First-principles data

BiTlF6 (Fm-3m, No. 225) (+1.2% uniaxial strain along [001]) was studied in HSE06 hybrid DFT (remark: doubtful), where its hole effective mass (harmonic mean over directions) equals 0.692 m₀.
Within DFT-LDA, rock-salt BaO (Fm-3m) (+3% shear strain between [001] and [110]) (remark: doubtful) is found to have a hole effective mass (harmonic mean over directions) of 0.920 m₀.
Sr3WO6 (Fm-3m) (at 3 GPa) was studied in DFT (PBEsol) (remark: doubtful), where its hole effective mass (harmonic mean over directions) equals 1.672 m₀.
h-BN (P63/mmc) (-3% biaxial strain in the (0001) plane) was studied in GFN1-xTB (tight binding) (remark: doubtful), where its hole effective mass (harmonic mean over directions) equals 1.180 m₀.
Within DFT (PBEsol), potassium hexafluorostannate (K2SnF6) (Fm-3m, No. 225) (on the lattice of Tl2SnF6) (remark: doubtful) is found to have a hole effective mass (harmonic mean over directions) of 4.742 m₀.
Within MS-PBEl, Cs2ScI5 (P4/mmm, No. 123) (-0.75% uniaxial strain along [001]) (remark: doubtful) is found to have a hole effective mass (harmonic mean over directions) of 1.244 m₀.
ordered Cd2Ge0.5Si0.5O4 (P2/m, No. 10) (+2.4% biaxial strain in the (010) plane, other dimensions held) was studied in DFT (PBEsol) (remark: doubtful: two programs disagree under PBEsol), where its hole effective mass (harmonic mean over directions) equals 2.027 m₀.
H4Hg2N2BrCl (Pmm2, No. 25) (+2.4% biaxial strain in the (001) plane) was studied in LAK, where its hole effective mass (harmonic mean over directions) equals 0.931 m₀.